Calculated properties

Calculations on Gd3InO6 [R-3] with HSE06 yield a calculated width of the largest electronic gap close to EF of 4.831 eV, a calculated E_gap (HOMO-LUMO) of 4.831 eV and a maximum spin magnetic moment on a single atom of 6.926 μB.